Relaxed structures from a DFT study of these cases:
- (tert-butylimido)tris(dimethylamido)tantalum adsorbed on a full inhibitor layer of aniline (bound by aniline → C6H6N* + ½ H2; 5.4 per nm²) on bare Cu(111)
- the reaction [C6H6N]* + Ta(NtBu)(NMe2)3 → NMe2* + [C6H6N]Ta(NtBu)(NMe2)2 (Ta(NtBu)(NMe2)3 = (tert-butylimido)tris(dimethylamido)tantalum) at a full inhibitor layer of aniline (bound by aniline → C6H6N* + ½ H2; 5.4 per nm²) on bare Cu(111)
- the reaction Ta(NtBu)(NMe2)3 → C10H26N4Ta* + H* (by C-H scission; Ta(NtBu)(NMe2)3 = (tert-butylimido)tris(dimethylamido)tantalum) at a full inhibitor layer of aniline (bound by aniline → C6H6N* + ½ H2; 5.4 per nm²) on bare Cu(111)
- (tert-butylimido)tris(dimethylamido)tantalum adsorbed on a full inhibitor layer of aniline (bound by aniline → C6H6N* + ½ H2; 5.4 per nm²), less one molecule per cell, on bare Cu(111)
- the reaction Ta(NtBu)(NMe2)3 → C10H26N4Ta* + H* (by C-H scission; Ta(NtBu)(NMe2)3 = (tert-butylimido)tris(dimethylamido)tantalum) at a full inhibitor layer of aniline (bound by aniline → C6H6N* + ½ H2; 5.4 per nm²), less one molecule per cell, on bare Cu(111)
- the reaction Ta(NtBu)(NMe2)3 → Ta(NtBu)(NMe2)2* + NMe2* (Ta(NtBu)(NMe2)3 = (tert-butylimido)tris(dimethylamido)tantalum) at a full inhibitor layer of aniline (bound by aniline → C6H6N* + ½ H2; 5.4 per nm²), less one molecule per cell, on bare Cu(111)
- the reaction [C6H6N]* + Ta(NtBu)(NMe2)3 → NMe2* + [C6H6N]Ta(NtBu)(NMe2)2 (Ta(NtBu)(NMe2)3 = (tert-butylimido)tris(dimethylamido)tantalum) at a full inhibitor layer of aniline (bound by aniline → C6H6N* + ½ H2; 5.4 per nm²), less one molecule per cell, on bare Cu(111)

They can include metastable forms and reference structures, such as a clean host or a free molecule. Learned potentials proposed many of the starting structures, and made any amorphous part.

A slab (C52Cu108H69N11Ta), relaxed in r2SCAN+rVV10 with the first 54 atoms held:
241
Lattice="13.0813 0 0 -6.5407 11.3288 0 0 0 32.5" pbc="T T F"
Cu 2.907 0 6
Cu 7.267 0 6
Cu 11.628 0 6
Cu 0.727 1.259 6
Cu 5.087 1.259 6
Cu 9.448 1.259 6
Cu -1.454 2.518 6
Cu 2.907 2.518 6
Cu 7.267 2.518 6
Cu 0.727 3.776 6
Cu 5.087 3.776 6
Cu 9.448 3.776 6
Cu -1.454 5.035 6
Cu 2.907 5.035 6
Cu 7.267 5.035 6
Cu -3.634 6.294 6
Cu 0.727 6.294 6
Cu 5.087 6.294 6
Cu -1.454 7.553 6
Cu 2.907 7.553 6
Cu 7.267 7.553 6
Cu -3.634 8.811 6
Cu 0.727 8.811 6
Cu 5.087 8.811 6
Cu -5.814 10.07 6
Cu -1.453 10.07 6
Cu 2.907 10.07 6
Cu 1.454 0 8.056
Cu 5.814 0 8.056
Cu 10.174 0 8.056
Cu -0.727 1.259 8.056
Cu 3.634 1.259 8.056
Cu 7.994 1.259 8.056
Cu 1.454 2.518 8.056
Cu 5.814 2.518 8.056
Cu 10.174 2.518 8.056
Cu -0.727 3.776 8.056
Cu 3.634 3.776 8.056
Cu 7.994 3.776 8.056
Cu -2.907 5.035 8.056
Cu 1.454 5.035 8.056
Cu 5.814 5.035 8.056
Cu -0.727 6.294 8.056
Cu 3.634 6.294 8.056
Cu 7.994 6.294 8.056
Cu -2.907 7.553 8.056
Cu 1.454 7.553 8.056
Cu 5.814 7.553 8.056
Cu -5.087 8.811 8.056
Cu -0.727 8.811 8.056
Cu 3.634 8.811 8.056
Cu -2.907 10.07 8.056
Cu 1.454 10.07 8.056
Cu 5.814 10.07 8.056
Cu -2.185 6.281 10.048
Cu 6.55 1.226 10.115
Cu 10.884 1.228 10.066
Cu 2.179 1.278 10.142
Cu -0.007 2.465 10.104
Cu 4.365 2.507 10.091
Cu 8.705 2.508 10.07
Cu 2.188 3.767 10.108
Cu 10.892 3.753 10.067
Cu 0.003 5.041 10.089
Cu 8.68 5.015 10.083
Cu 2.168 6.274 10.07
Cu 6.535 6.286 10.144
Cu 4.378 7.532 10.064
Cu 8.696 7.559 10.143
Cu -2.188 8.79 10.079
Cu 2.149 8.837 10.075
Cu 6.547 8.769 10.105
Cu -4.353 10.047 10.115
Cu 4.383 10.018 10.108
Cu -6.524 11.32 10.087
Cu -2.224 11.308 10.133
Cu 2.155 11.316 10.104
Cu 6.502 3.787 10.17
Cu 4.336 5.021 10.175
Cu 0.032 7.554 10.156
Cu -0.044 10.068 10.153
Cu 0.673 3.714 12.036
Cu -3.581 6.219 12.013
Cu 2.877 7.615 11.967
Cu 7.242 10.028 12.042
Cu 5.11 1.207 12.069
Cu 9.447 1.269 12.088
Cu 7.294 2.494 12.112
Cu 11.587 2.478 12.105
Cu 9.446 3.737 12.11
Cu -1.471 4.974 12.075
Cu 4.98 6.276 12.139
Cu -1.452 7.472 12.059
Cu 2.971 10.074 12.09
Cu 5.089 11.318 12.072
Cu 2.812 0.066 12.194
Cu 2.966 2.575 12.172
Cu 7.282 5.031 12.219
Cu 2.766 5.102 12.183
Cu -3.625 8.747 12.177
Cu 0.721 8.826 12.24
Cu 5.146 8.781 12.194
Cu -1.533 10.02 12.168
Cu 0.661 1.235 12.285
Cu 5.116 3.757 12.273
Cu 0.679 6.296 12.258
Cu 0.742 11.315 12.277
H 7.736 7.245 13.323
N 5.141 7.545 13.744
N 3.966 3.276 13.845
N -2.65 9.478 13.787
N 1.767 0.65 13.884
N 1.788 5.834 13.901
N 0.686 10.1 13.874
H 3.178 11.077 13.899
H 0.191 3.646 13.968
C 7.32 6.492 13.995
H 7.521 9.373 14.023
H 5.969 1.474 14.103
H 3.401 4.071 14.142
H -1.813 6.91 14.067
H -3.079 10.357 14.076
H 2.172 1.521 14.222
H 2.269 6.673 14.218
H 4.31 7.716 14.304
H -0.237 9.974 14.285
H 9.222 5.584 14.439
C 5.968 6.652 14.403
C 8.167 5.616 14.694
C 2.964 10.359 14.702
C 0.457 4.064 14.944
C 1.649 9.892 14.859
C 5.42 1.683 15.025
C 4.38 2.619 15.014
C 1.267 5.203 15.031
C -1.891 7.479 14.999
C -2.322 8.808 14.971
C -5.547 9.905 14.98
C -5.176 11.254 15.022
C 5.515 5.882 15.492
H 4.969 10.447 15.455
C 3.964 10.077 15.624
C 7.687 4.843 15.741
H 4.482 5.985 15.815
H -0.67 2.557 15.939
C 1.351 9.203 16.049
C -0.062 3.446 16.069
C 6.361 5 16.142
H 7.036 8.137 16.08
C 7.267 9.193 16.142
H 6.655 0.373 16.179
C 5.831 1.077 16.203
C 3.769 2.923 16.241
H -1.263 5.81 16.167
C -1.595 6.842 16.193
H 0.341 8.844 16.218
C -2.438 9.481 16.199
H -2.779 10.51 16.209
C 1.395 0.538 16.285
H 2.969 3.653 16.266
H 8.334 4.143 16.252
C 1.549 5.682 16.325
H 1.68 1.578 16.35
H 2.173 6.561 16.43
C 3.664 9.36 16.776
H 9.58 0.743 16.948
H 10.536 3.022 17.035
H 5.982 4.411 16.97
C 2.344 8.961 16.989
C 0.212 3.941 17.341
C 5.206 1.379 17.41
C 4.175 2.31 17.417
C -1.709 7.521 17.402
C -2.137 8.845 17.39
C 7.328 9.808 17.386
C -5.43 11.159 17.443
C 1.027 5.066 17.453
H 4.436 9.152 17.507
C 9.288 1.42 17.741
C 9.822 2.699 17.784
H 2.083 8.432 17.901
H -2.471 5.087 18.095
H -0.202 3.465 18.223
H 5.526 0.899 18.326
H 3.673 2.566 18.344
H -1.444 7.038 18.337
H 7.17 9.225 18.287
H -2.242 9.4 18.316
H 1.177 0.339 18.4
H 1.249 5.474 18.435
C 8.386 0.998 18.714
H 1.444 11.321 18.676
C 9.45 3.587 18.799
N 10.092 4.847 18.937
H 0.379 7.954 19.379
H 12.195 1.401 19.56
Cu 9.142 6.314 19.626
C 7.983 1.889 19.701
C 8.496 3.181 19.739
H 1.166 2.669 19.902
H -1.03 8.708 20.13
N 8.181 7.678 20.287
C -0.017 8.349 20.315
H -3.348 9.08 20.316
H 7.251 1.589 20.441
H 10.721 1.86 20.407
C 11.81 1.844 20.488
H 8.166 3.887 20.495
H 6.425 6.545 20.452
H 6.178 8.3 20.512
H -4.97 9.776 20.479
H 0.601 9.195 20.628
N -0.721 3.179 20.695
H 1.847 6.391 20.743
C -4.335 8.914 20.75
C 0.727 3.122 20.802
Ta -1.914 4.752 20.804
C 6.856 7.481 20.814
H 1.135 4.121 20.925
N -0.821 6.143 20.972
H 12.084 1.18 21.318
C -0.028 7.269 21.399
H 1.027 2.505 21.659
C 1.408 6.797 21.657
H 6.835 7.459 21.92
H -4.227 8.948 21.852
H 2.029 7.632 21.992
N 10.039 4.61 22.438
H 1.424 6.022 22.425
H 10.078 2.502 22.471
H -1.624 8.226 22.507
H -3.344 6.671 22.689
C -0.616 7.85 22.689
C 9.667 3.342 23.032
H 8.573 3.225 23.058
H 0 8.676 23.054
C 9.506 5.732 23.188
H 8.412 5.658 23.26
H -0.667 7.082 23.463
H 10.033 3.266 24.065
H -3.172 5.76 24.209

A slab (C38Cu108H42N7), relaxed in r2SCAN+rVV10 with the first 54 atoms held:
195
Lattice="13.0813 0 0 -6.5407 11.3288 0 0 0 32.5" pbc="T T F"
Cu 2.907 0 6
Cu 7.267 0 6
Cu 11.628 0 6
Cu 0.727 1.259 6
Cu 5.087 1.259 6
Cu 9.448 1.259 6
Cu -1.454 2.518 6
Cu 2.907 2.518 6
Cu 7.267 2.518 6
Cu 0.727 3.776 6
Cu 5.087 3.776 6
Cu 9.448 3.776 6
Cu -1.454 5.035 6
Cu 2.907 5.035 6
Cu 7.267 5.035 6
Cu -3.634 6.294 6
Cu 0.727 6.294 6
Cu 5.087 6.294 6
Cu -1.454 7.553 6
Cu 2.907 7.553 6
Cu 7.267 7.553 6
Cu -3.634 8.811 6
Cu 0.727 8.811 6
Cu 5.087 8.811 6
Cu -5.814 10.07 6
Cu -1.453 10.07 6
Cu 2.907 10.07 6
Cu 1.454 0 8.056
Cu 5.814 0 8.056
Cu 10.174 0 8.056
Cu -0.727 1.259 8.056
Cu 3.634 1.259 8.056
Cu 7.994 1.259 8.056
Cu 1.454 2.518 8.056
Cu 5.814 2.518 8.056
Cu 10.174 2.518 8.056
Cu -0.727 3.776 8.056
Cu 3.634 3.776 8.056
Cu 7.994 3.776 8.056
Cu -2.907 5.035 8.056
Cu 1.454 5.035 8.056
Cu 5.814 5.035 8.056
Cu -0.727 6.294 8.056
Cu 3.634 6.294 8.056
Cu 7.994 6.294 8.056
Cu -2.907 7.553 8.056
Cu 1.454 7.553 8.056
Cu 5.814 7.553 8.056
Cu -5.087 8.811 8.056
Cu -0.727 8.811 8.056
Cu 3.634 8.811 8.056
Cu -2.907 10.07 8.056
Cu 1.454 10.07 8.056
Cu 5.814 10.07 8.056
Cu -2.184 6.281 10.049
Cu 6.55 1.228 10.11
Cu 10.887 1.228 10.067
Cu 2.179 1.277 10.132
Cu -0.006 2.469 10.105
Cu 4.366 2.509 10.088
Cu 8.707 2.509 10.068
Cu 2.185 3.768 10.109
Cu 10.894 3.755 10.067
Cu 0.004 5.04 10.091
Cu 8.683 5.017 10.081
Cu 2.168 6.276 10.071
Cu 6.537 6.287 10.14
Cu 4.379 7.533 10.065
Cu 8.696 7.559 10.147
Cu -2.19 8.789 10.083
Cu 2.148 8.838 10.073
Cu 6.544 8.768 10.109
Cu -4.354 10.043 10.116
Cu 4.384 10.018 10.113
Cu -6.525 11.321 10.088
Cu -2.223 11.305 10.131
Cu 2.155 11.317 10.1
Cu 6.501 3.79 10.168
Cu 4.335 5.022 10.174
Cu 0.031 7.553 10.156
Cu -0.046 10.066 10.151
Cu -3.575 6.22 12.017
Cu 2.879 7.619 11.965
Cu 7.239 10.029 12.041
Cu 5.108 1.206 12.063
Cu 9.447 1.269 12.082
Cu 7.293 2.502 12.104
Cu 11.59 2.48 12.107
Cu 0.672 3.718 12.051
Cu 9.449 3.736 12.106
Cu -1.468 4.977 12.08
Cu 4.986 6.279 12.136
Cu -1.451 7.472 12.065
Cu 2.968 10.078 12.09
Cu 5.086 11.317 12.08
Cu 2.814 0.06 12.178
Cu 2.966 2.571 12.159
Cu 7.289 5.038 12.209
Cu 2.771 5.098 12.181
Cu -3.62 8.746 12.193
Cu 0.722 8.823 12.238
Cu 5.139 8.782 12.216
Cu -1.542 10.018 12.175
Cu 0.665 1.246 12.273
Cu 5.111 3.762 12.275
Cu 0.678 6.296 12.261
Cu 0.739 11.322 12.258
H 7.781 7.314 13.352
N 3.967 3.234 13.849
N 5.175 7.525 13.759
N -2.681 9.479 13.835
N 0.695 10.11 13.844
N 1.795 0.671 13.859
N 1.8 5.846 13.888
C 7.38 6.52 13.983
H 7.49 9.418 14.021
H 3.095 11.3 13.996
H 6.063 1.538 14.063
H 0.042 3.79 14.071
H -3.096 10.376 14.085
H 2.215 1.538 14.19
H 3.375 4.003 14.16
H 2.313 6.676 14.177
H -1.865 6.934 14.18
H 4.341 7.655 14.326
H -0.226 9.971 14.254
H 9.305 5.647 14.401
C 6.018 6.612 14.373
C 8.244 5.626 14.637
C 2.909 10.565 14.784
C 1.652 9.946 14.853
C 5.523 1.716 14.997
C 4.425 2.584 15.004
C 0.411 4.172 15.027
C -2.334 8.87 15.034
C -5.611 9.974 14.964
C -5.205 11.312 14.994
C 1.309 5.248 15.051
C -1.902 7.524 15.099
C 5.575 5.75 15.397
C 7.776 4.763 15.617
H 4.535 5.792 15.708
H 4.838 10.859 15.671
C 3.873 10.371 15.765
C 6.438 4.847 15.995
C 1.374 9.168 15.988
H 6.882 0.51 16.123
H -0.77 2.776 16.129
H 8.444 4.06 16.097
H 6.82 8.263 16.065
H 0.41 8.68 16.068
C 7.11 9.304 16.124
C 1.322 0.629 16.241
C 6.01 1.151 16.167
C 3.815 2.839 16.244
C -0.07 3.602 16.197
C -2.39 9.594 16.231
H -2.709 10.63 16.215
H 1.621 1.666 16.29
H 2.967 3.513 16.285
C 1.713 5.715 16.316
H -1.212 5.904 16.295
C -1.542 6.935 16.285
H 2.403 6.549 16.369
H 6.062 4.198 16.777
C 3.589 9.587 16.877
C 2.324 9.012 16.987
C 5.403 1.426 17.39
C 4.296 2.268 17.414
C 0.339 4.076 17.441
C 7.128 9.952 17.354
C -5.585 11.292 17.398
C 1.237 5.14 17.484
C -1.561 7.667 17.498
C -1.993 9.022 17.45
H 6.914 6.779 17.732
H 4.332 9.45 17.652
H 2.074 8.419 17.861
Cu -3.432 7.756 18.221
H 0.97 0.497 18.342
H 5.793 0.996 18.304
H 6.877 9.415 18.259
H -1.86 9.679 18.305
H 3.801 2.496 18.352
H -0.039 3.629 18.352
H 1.576 5.527 18.439
H -1.039 7.27 18.364
C 6.987 6.77 18.817
H 6.812 5.732 19.152
H 6.149 7.367 19.224
N 8.258 7.267 19.257
C 8.346 7.286 20.693
H -3.766 7.66 21.026
H 8.206 6.281 21.126
H 7.566 7.927 21.139

A molecule (C14H27N4Ta), relaxed in r2SCAN+rVV10:
46
C14H27N4Ta
N -0.742 -0.467 -1.464
C -1.771 -1.376 -1.671
C -1.964 -1.994 -2.917
C -2.978 -2.92 -3.101
C -3.827 -3.265 -2.053
C -3.654 -2.65 -0.819
C -2.648 -1.713 -0.628
H -0.324 -0.169 -2.336
H -1.301 -1.743 -3.738
H -3.104 -3.382 -4.073
H -4.616 -3.991 -2.201
H -4.319 -2.887 0.003
H -2.56 -1.197 0.322
Ta 0.214 0.019 0.268
C 1.25 3.506 -1.295
C 2.055 2.552 -0.405
C 3.34 2.133 -1.128
C 2.406 3.247 0.916
N 1.268 1.386 -0.127
H 0.974 3.011 -2.228
H 1.832 4.399 -1.533
H 0.333 3.814 -0.788
H 3.962 3.003 -1.352
H 3.099 1.627 -2.064
H 3.916 1.445 -0.507
H 2.97 2.569 1.559
H 3.009 4.14 0.737
H 1.496 3.539 1.442
C 2.758 -1.562 1.215
N 1.353 -1.469 0.89
C 0.68 -2.756 0.927
H 3.218 -0.578 1.162
H 3.283 -2.232 0.521
H 2.903 -1.961 2.228
H 1.142 -3.469 0.233
H 0.7 -3.195 1.934
H -0.373 -2.665 0.627
C -1.555 -0.351 2.694
N -1.063 0.578 1.695
C -1.486 1.936 1.978
H -1.219 -1.37 2.488
H -1.198 -0.083 3.698
H -2.653 -0.361 2.725
H -1.104 2.619 1.221
H -2.581 2.012 1.988
H -1.123 2.271 2.961
